crystal  symmetry  theory  volume [Å³/atom]
Nd₃ZrSb₅  P6₃/mcm  r²SCAN  27.8
AgGaSiSe₄  I4̄  r2SCAN+rVV10  24.2